Calculated properties

Zr2B2N in P-6m2 / r²SCAN / formation enthalpy: -1.38 eV atom⁻¹
CuMn2O4 in P-1 / r2SCAN+U / formation enthalpy: -1.62 eV atom⁻¹
Mg2VRh5B2 in P4/mbm / r²SCAN / formation enthalpy: -0.59 eV atom⁻¹
SrTi11O20 in P-1 / r2SCAN+U / formation enthalpy: -3.26 eV atom⁻¹
BaZr2O5 in Cmmm / r²SCAN / formation enthalpy: -3.55 eV atom⁻¹
Cs2PtI4Cl2 in C2/m / r²SCAN / formation enthalpy: -1.14 eV atom⁻¹
Ba5NiO2 in C2/m / r²SCAN / formation enthalpy: -1.38 eV atom⁻¹
Ti2O3(SO4) in C2/c / r2SCAN+rVV10 / formation enthalpy: -2.59 eV atom⁻¹
Sr3ZrSe5 in Pnma / r²SCAN / formation enthalpy: -1.99 eV atom⁻¹
Mn2SnGe in Imm2 / r²SCAN / formation enthalpy: -0.07 eV atom⁻¹
ZnNbN in Pmm2 / r²SCAN / formation enthalpy: -0.85 eV atom⁻¹
AuGeNbO5 in P21/c / r²SCAN / formation enthalpy: -1.83 eV atom⁻¹
Fe3SnSi in Cm / r²SCAN / formation enthalpy: -0.13 eV atom⁻¹
periclase (MgO) / r2SCAN+U / formation enthalpy: -3.05 eV atom⁻¹ [measured: formation enthalpy = -601.7 kJ/mol (298 K, coarse-crystalline)]
LaMg2GaO5 in Pmc21 / r²SCAN / formation enthalpy: -2.88 eV atom⁻¹
CrIr2Ag in Pmma / r²SCAN / formation enthalpy: -0.14 eV atom⁻¹
YTi2N2 in Immm / r²SCAN / formation enthalpy: -1.62 eV atom⁻¹
Ba4CuN3 in P21/c / r²SCAN / formation enthalpy: -0.52 eV atom⁻¹
K4Si2(OH)F11 in P212121 / r²SCAN / formation enthalpy: -3.18 eV atom⁻¹
CoBe in Pm-3m / r²SCAN / formation enthalpy: -0.17 eV atom⁻¹
Ba3FeWN5 in C2/m / r²SCAN / formation enthalpy: -0.88 eV atom⁻¹
ZnVN2 in I-42d / r²SCAN / formation enthalpy: -0.69 eV atom⁻¹
TiTaCr in Cmcm / r²SCAN / formation enthalpy: 0.06 eV atom⁻¹
BaIr2O5 in P4/mmm / r²SCAN / formation enthalpy: -1.26 eV atom⁻¹